Calculated properties

compound, space group, functional, remark, formation energy [eV per atom]
Al4In3Sb7, "R3m, no. 160", GGA-PBEsol, -, -0.09
In2Mg2NaBa, "P-3m1, no. 164", r²SCAN, -, -0.27
ZnNi2CaSr, "Imm2, no. 44", AM05, -, -0.07
ordered Ti2Mo0.5W0.5C2, "Pm, no. 6", TPSS, doubtful: it includes the strain energy of another functional's geometry, -0.72